Formula; Symmetry; Case; Functional; Remark; Result
La2AgIn3; P3m1; -; WC; -; E_form -0.55 eV per atom
Sr2NiCu; R3m; -; DFT-HSE06; doubtful; ⟨vF⟩ 4.526 10⁵ m/s
Zr4GeSi; I422; -3% biaxial strain in the (100) plane; MACE-MPA-0 (machine-learned potential); without LO-TO splitting; highest Γ-point phonon frequency 257 cm^-1
Li2AlGaI8; C2; -; LAK; -; computed bandgap 3.33 eV
ordered Cd0.25Zn0.75O; R-3m; -; DFT-r2SCAN; -; average volume per atom 10.6 Å3/atom
Sn3S4Se2; C2/m; -; HSE06+D3(BJ); -; B0 41 GPa
Pd2HfGe2; I4/mmm; -; HSE12s; -; computed bandgap 0.00 eV
CuAsS; Pmn21; at the lattice parameters of NiAsS; DFT-r2SCAN; -; electrical resistivity at 300 K 34.3 μΩ-cm
ordered Ta0.5Nb0.5; Cmmm; -; LDA (VWN); -; "density of states within about 0.2 eV of the Fermi energy 1.424 states/eV per atom; ⟨vF⟩ 5.375 10⁵ m/s"
CaHgO2; P63/mmc; -; DFT-r2SCAN; -; "length of lattice vector a 3.575 angstrom; cell parameter along the c axis 12.47 angstrom; ρ_calc 6.564 g/cc"
Ba2Cd2O2SeTe; P3m1; at the lattice parameters of Ba2Zn2O2SeTe; DFT-PBEsol; doubtful; total (electronic + ionic) dielectric constant 10.7
ScBN2; R3m; -; DFT-r2SCAN; -; computed minimum direct band gap 2.481 eV
Ti6Ga2C; P4/mmm; -; DFT-PBEsol; -; density of states within about 0.2 eV of the Fermi energy 1.019 states/eV per atom
NaAg3ZrSe4; P-43m; -; DFT-r2SCAN; -; orientationally averaged effective hole mass (harmonic average) 0.666 mₑ
MgLaSn; P4/nmm; -; optB86b-vdW; -; average volume per atom 28.0 Å3/atom
CaTlSeBr; R3m; -; DFT-HSE06; -; computed bandgap 2.95 eV
VFe3Se4; P-43m; -; DFT-HSE06; doubtful; computed bandgap 0.80 eV
Ti5Nb; P6/mmm; -; HISS; -; "density of states within about 0.4 eV of the Fermi energy 0.663 states/eV per atom; modulus of rigidity (Hill average) 77.86 GPa; Young's modulus (Voigt–Reuss–Hill average) 198.0 GPa; elastic tensor component C11 241.5 GPa; elastic tensor component C12 124.4 GPa; elastic tensor component C13 57.98 GPa"
ordered Hg0.5Zn0.5Se; P3m1; -; DFT-HSE06; -; E_form -0.56 eV per atom
Sc2ZrIn; P4/mmm; +2% biaxial strain in the (001) plane, other dimensions held; DFT-HSE06; -; computed bandgap 0.00 eV
Rb2LuGaBr6; R-3; -; DFT-PBEsol; doubtful; orientationally averaged effective hole mass (harmonic average) 0.757 mₑ
Mg3Cd3Se2Te4; P3m1; -1% biaxial strain in the (0001) plane; DFT-r2SCAN; -; average volume per atom 31.6 Å3/atom
AuZn; Pmma; -; WC; -; density of states within about 0.4 eV of the Fermi energy 0.233 states/eV per atom
BaAgCuZn; R3m; -; PBEsol+SOC; doubtful: it includes the strain energy of another functional's geometry; E_form -0.13 eV per atom
ordered SrMg0.5Zn0.5; P4/mmm; shear strain of +3.38% between the [100] and [001] directions; HISS; -; "density of states within about 0.2 eV of the Fermi energy 0.687 states/eV per atom; ⟨vF⟩ 4.395 10⁵ m/s; energy relative to the unstrained structure 2.703 meV atom⁻¹; shear stress τ 0.745 GPa"
Ru2Rh; R32; -; DFT-HSE06; -; density of states within about 0.2 eV of the Fermi energy 0.637 states/eV per atom
Rb2HgSe; Fm-3m; at the lattice parameters of Cs2HgSe; GW (G₀W₀@HSE06); -; computed minimum direct band gap 2.848 eV
InAlO3; Pm-3m; -; SevenNet-l3i5 (machine-learned potential); without LO-TO splitting; highest Γ-point phonon frequency 813 cm^-1
MgTiAu2; P63/mmc; -; DFT-PBEsol; doubtful; "phonon-limited basal-plane resistivity at room temperature 108.5 μΩ-cm; phonon resistivity ρph parallel to c at room temperature 101.6 μΩ-cm; λ 0.533; electronic mean free path at room temperature 5.274 nm"
MgCu2Sn; Fm-3m; -; DFT-PBEsol; -; "density of states within about 0.2 eV of the Fermi energy 0.276 states/eV per atom; ⟨vF⟩ 8.897 10⁵ m/s; elastic tensor component C11 86.39 GPa; elastic tensor component C12 92.07 GPa; elastic tensor component C44 35.67 GPa"
Bi2CrAlO6; R3; -; DFT-PBEsol; -; computed bandgap 1.13 eV
CsKWO2F4; Cm; -; PET-MAD-S 1.6 (machine-learned potential); -; "transverse elastic wave velocity in the polycrystal 1.406 km s⁻¹; Debye temperature from elastic wave velocities 178.2 K"